tantalum nickel platinum silicide (Ta4Ni3PtSi4) (space group P-43m) by r2SCAN => crystallographic density Dx 10.71 g/cm^3, mean nearest-neighbour distance 2.451 Å, a-axis lattice constant 5.721 Å, average nearest-neighbor distance around Pt (CN = 8) 2.569 Å, average nearest-neighbor distance around Ni (CN = 8) 2.449 Å
CoPt2Rh12 (space group I4/m) by r2SCAN => crystallographic density Dx 13.51 g/cm^3, mean nearest-neighbour distance 2.653 Å, a-axis lattice constant 6.018 Å, length of lattice vector c 11.43 Å, average nearest-neighbor distance around Pt (CN = 12) 2.708 Å, average nearest-neighbor distance around Co (CN = 12) 2.664 Å
Pd2CoGe7Sb (space group P1) by r2SCAN => crystallographic density Dx 7.431 g/cm^3, mean nearest-neighbour distance 2.407 Å, a-axis lattice constant 4.870 Å, cell length b 5.970 Å, length of lattice vector c 7.587 Å, ⟨dNN⟩ for Sb 2.479 Å
Mo-W-Co-Pt compound MoWCo3Pt4 (space group Cm) by PBEsol => crystallographic density Dx 16.93 g/cm^3, mean nearest-neighbour distance 2.566 Å, a-axis lattice constant 8.589 Å, cell length b 3.768 Å, length of lattice vector c 7.960 Å, lattice parameter β (conventional cell) 109.6 deg
calcium zinc ruthenium oxide (Ca7ZnRu2O12) (space group R32) by r2SCAN => crystallographic density Dx 4.468 g/cm^3, mean nearest-neighbour distance 2.124 Å, a-axis lattice constant 9.318 Å, length of lattice vector c 10.97 Å, average nearest-neighbor distance around Ca (CN = 6) 2.429 Å, average nearest-neighbor distance around Zn (CN = 6) 2.204 Å
Al12AgCuPt2Ru2 (space group I4mm) by r2SCAN => crystallographic density Dx 5.817 g/cm^3, mean nearest-neighbour distance 2.513 Å, a-axis lattice constant 6.020 Å, length of lattice vector c 17.13 Å, average nearest-neighbor distance around Cu (CN = 10) 2.606 Å, average nearest-neighbor distance around Ag (CN = 10) 2.670 Å
Ta-W-Al compound TaW4Al6 (space group Amm2) by r2SCAN => crystallographic density Dx 10.61 g/cm^3, mean nearest-neighbour distance 2.602 Å, a-axis lattice constant 2.715 Å, cell length b 4.418 Å, length of lattice vector c 28.14 Å, average nearest-neighbor distance around Ta (CN = 13) 2.868 Å
BiSb3S2Se4 (space group Pm) by r2SCAN+D3(BJ) => crystallographic density Dx 5.841 g/cm^3, mean nearest-neighbour distance 2.685 Å, a-axis lattice constant 7.110 Å, cell length b 3.983 Å, length of lattice vector c 9.863 Å, lattice parameter β (conventional cell) 103.8 deg
Cd2AlAg3Ba3Ge6 (space group F222) by r2SCAN => crystallographic density Dx 6.704 g/cm^3, mean nearest-neighbour distance 2.815 Å, a-axis lattice constant 6.504 Å, cell length b 11.11 Å, length of lattice vector c 19.52 Å, average nearest-neighbor distance around Al (CN = 4) 2.660 Å
Si2GeO6 (space group C222) by r2SCAN => crystallographic density Dx 2.856 g/cm^3, mean nearest-neighbour distance 1.623 Å, a-axis lattice constant 5.119 Å, cell length b 9.025 Å, length of lattice vector c 5.658 Å, average nearest-neighbor distance around Si (CN = 4) 1.610 Å
cesium rubidium palladium hydride (CsRbPdH4) (space group P-4n2) by r2SCAN => crystallographic density Dx 3.406 g/cm^3, mean nearest-neighbour distance 2.056 Å, a-axis lattice constant 6.054 Å, length of lattice vector c 8.749 Å, average nearest-neighbor distance around Cs (CN = 8) 3.087 Å, average nearest-neighbor distance around Rb (CN = 8) 3.087 Å
ZnAg2AsSe2S2 (space group C2) by r2SCAN => crystallographic density Dx 5.042 g/cm^3, mean nearest-neighbour distance 2.420 Å, a-axis lattice constant 8.289 Å, cell length b 10.91 Å, length of lattice vector c 5.863 Å, lattice parameter β (conventional cell) 134.1 deg
Pb2Sn2S2TeSe (space group C2/m) by r2SCAN (remark: doubtful: the cells may differ in a second way, such as a distortion that only some of them made, so their differences needn't come from the stated change) => crystallographic density Dx 6.662 g/cm^3, mean nearest-neighbour distance 2.870 Å, average nearest-neighbor distance around Se (CN = 6) 3.080 Å, average nearest-neighbor distance around Te (CN = 6) 3.190 Å
Li-Zn-Sc-Ni compound LiZn3Sc8Ni4 (space group I4/mmm) by r2SCAN => crystallographic density Dx 4.803 g/cm^3, mean nearest-neighbour distance 2.781 Å, a-axis lattice constant 6.441 Å, length of lattice vector c 13.29 Å, average nearest-neighbor distance around Li (CN = 12) 3.011 Å, average nearest-neighbor distance around Zn (CN = 12) 3.004 Å
Ir-Pt-Ni compound IrPt7Ni2 (space group Cm) by PBEsol => crystallographic density Dx 19.67 g/cm^3, mean nearest-neighbour distance 2.630 Å, a-axis lattice constant 21.97 Å, cell length b 2.729 Å, length of lattice vector c 4.729 Å, lattice parameter β (conventional cell) 94.09 deg
Zr3S2Te3Se (space group P1) by r2SCAN+D3(BJ) => crystallographic density Dx 5.291 g/cm^3, mean nearest-neighbour distance 2.682 Å, a-axis lattice constant 6.660 Å, cell length b 6.669 Å, length of lattice vector c 7.453 Å, average nearest-neighbor distance around Se (CN = 3) 2.693 Å
V-Fe-Pd-Pt compound VFe2Pd4Pt2 (space group C2/m) by r2SCAN (remark: doubtful) => crystallographic density Dx 12.62 g/cm^3, mean nearest-neighbour distance 2.622 Å, a-axis lattice constant 11.26 Å, cell length b 3.900 Å, length of lattice vector c 8.106 Å, lattice parameter β (conventional cell) 133.7 deg
Ni-Cu-Ag-Al compound Ni2Cu3Ag3Al2 (space group Pm) by r2SCAN => crystallographic density Dx 8.271 g/cm^3, mean nearest-neighbour distance 2.552 Å, a-axis lattice constant 4.606 Å, cell length b 2.770 Å, length of lattice vector c 10.80 Å, lattice parameter β (conventional cell) 92.96 deg
CaBiSbO6 (space group P312) by HSE06 => crystallographic density Dx 6.106 g/cm^3, mean nearest-neighbour distance 2.053 Å, a-axis lattice constant 5.384 Å, length of lattice vector c 5.056 Å, average nearest-neighbor distance around Bi (CN = 6) 2.092 Å, average nearest-neighbor distance around Sb (CN = 6) 1.994 Å
zirconium niobium cobalt germanide (Zr2NbCo4Ge4) (space group Imm2) by r2SCAN => crystallographic density Dx 8.394 g/cm^3, mean nearest-neighbour distance 2.453 Å, a-axis lattice constant 3.794 Å, cell length b 6.570 Å, length of lattice vector c 12.72 Å, average nearest-neighbor distance around Nb (CN = 6) 2.766 Å
sodium silver gallium telluride (NaAgGa2Te4) (space group I-42m) by PBEsol => crystallographic density Dx 5.142 g/cm^3, mean nearest-neighbour distance 2.700 Å, a-axis lattice constant 6.055 Å, length of lattice vector c 13.75 Å, average nearest-neighbor distance around Ga (CN = 4) 2.650 Å
CsRbK4O2Cl2 (space group P4/m) by HSE06 => crystallographic density Dx 2.688 g/cm^3, mean nearest-neighbour distance 2.828 Å, a-axis lattice constant 7.192 Å, length of lattice vector c 5.703 Å, average nearest-neighbor distance around Rb (CN = 2) 2.852 Å, average nearest-neighbor distance around Cs (CN = 2) 2.852 Å
lutetium scandium niobium silicide (LuSc3Nb4Si4) (space group I4mm) by r2SCAN => crystallographic density Dx 5.819 g/cm^3, mean nearest-neighbour distance 2.765 Å, a-axis lattice constant 5.535 Å, length of lattice vector c 14.79 Å, average nearest-neighbor distance around Sc (CN = 5) 2.861 Å, average nearest-neighbor distance around Lu (CN = 5) 2.866 Å
Zn2Li4SiGeS8 (space group C2) by PBEsol => crystallographic density Dx 2.765 g/cm^3, mean nearest-neighbour distance 2.254 Å, a-axis lattice constant 7.845 Å, cell length b 10.06 Å, length of lattice vector c 7.845 Å, lattice parameter β (conventional cell) 90.01 deg
Rb2NbVO2I8 (space group P-1) by r2SCAN+D3(BJ) => crystallographic density Dx 4.900 g/cm^3, mean nearest-neighbour distance 2.639 Å, a-axis lattice constant 7.517 Å, cell length b 7.662 Å, length of lattice vector c 9.447 Å, average nearest-neighbor distance around V (CN = 2) 1.838 Å
palladium manganese sulfide (Pd3MnS4) (space group P42/m) by r2SCAN => crystallographic density Dx 5.880 g/cm^3, mean nearest-neighbour distance 2.362 Å, a-axis lattice constant 6.512 Å, length of lattice vector c 6.692 Å, average nearest-neighbor distance around Mn (CN = 4) 2.421 Å
indium aluminum gallium antimonide (InAlGa3Sb5) (space group Cm) by r2SCAN => crystallographic density Dx 5.277 g/cm^3, mean nearest-neighbour distance 2.675 Å, a-axis lattice constant 22.88 Å, cell length b 4.405 Å, length of lattice vector c 6.229 Å, lattice parameter β (conventional cell) 105.8 deg
Cd3MgTeSe3 (space group R3m) by HSE06 => crystallographic density Dx 5.048 g/cm^3, mean nearest-neighbour distance 2.643 Å, a-axis lattice constant 8.768 Å, length of lattice vector c 10.76 Å, average nearest-neighbor distance around Te (CN = 4) 2.784 Å, average nearest-neighbor distance around Se (CN = 4) 2.656 Å
zirconium nitride (Zr3N2) (space group R-3c) by r2SCAN => crystallographic density Dx 6.922 g/cm^3, mean nearest-neighbour distance 2.267 Å, a-axis lattice constant 5.649 Å, length of lattice vector c 15.71 Å, average nearest-neighbor distance around N (CN = 6) 2.286 Å
PbZnCdGeAs4 (space group I-4) by r2SCAN => crystallographic density Dx 6.019 g/cm^3, mean nearest-neighbour distance 2.518 Å, a-axis lattice constant 5.919 Å, length of lattice vector c 11.93 Å, average nearest-neighbor distance around Ge (CN = 4) 2.462 Å, average nearest-neighbor distance around Pb (CN = 4) 2.705 Å
Sn2S2TeSe (space group Pmc21) by r2SCAN+D3(BJ) => crystallographic density Dx 5.306 g/cm^3, mean nearest-neighbour distance 2.658 Å, a-axis lattice constant 3.826 Å, cell length b 6.567 Å, average nearest-neighbor distance around Se (CN = 3) 2.713 Å, average nearest-neighbor distance around Te (CN = 3) 2.875 Å
potassium fluorohafnate (space group P-62m) by r2SCAN => crystallographic density Dx 5.051 g/cm^3, mean nearest-neighbour distance 2.228 Å, a-axis lattice constant 6.407 Å, length of lattice vector c 3.428 Å, ⟨dNN⟩ for F 2.135 Å [experimental value: K2HfF6 (C2/c): density 4.76 g/cm³]